Calculated properties

Calculations on a Si vacancy near the interface of Al2O3 on Si(001) (3.0 Å into the Si from interface 2, the lower (001) face of Si against Al2O3, at a site bonded to 4 Si) with HSE (remark: one site in one model; one charge is only metastable; includes a wider rearrangement of the stack; not converged with the cell's size; this method missed its lab check; includes rebonding) yield an unrelaxed charge transition level (-3 → -2, initial-state geometry) with respect to the valence band top of Si of 1.13 eV, an E_relax after vertical transition (-3 → -2) of 0.21 eV and a configuration-coordinate difference ΔQ between the -2 and -3 charge states of 6.6 amu^½ Å. With HSE, we obtain for H_i in the interfacial region of SiO2 on Si(110) (1.3 Å from interface 1 in a-SiO2, bonded to 2 Si for q = +1 and to 1 Si for q = -1) (remark: one site in one model; a metastable level; its rebonding leaves an atom further out short of a bond; this method missed its lab check) an unrelaxed charge transition level (0 → -1, initial-state geometry) with respect to the valence band top of Si of 0.99 eV, an E_relax after vertical transition (0 → -1) of 0.35 eV and a configuration-coordinate difference ΔQ between the 0 and -1 charge states of 3.4 amu^½ Å.